Calculated properties

r2SCAN gives Ti5TaAl6 [Cmmm] a cell length a of 5.623 Å, a b-axis length of 8.148 Å and a unit cell dimension c of 8.444 Å.
r2SCAN predicts that orthorhombic Si$_7$C$_5$Ge$_2$ [Imm2, no. 44] has a cell length a of 3.195 Å, a b-axis length of 23.67 Å and a unit cell dimension c of 4.709 Å.